Calculated properties

rev-vdW-DF2 run on atomic F adsorbed on Si-terminated CoSi2(111) finished: minimum adsorbate–surface F–Si distance = 1.63 Å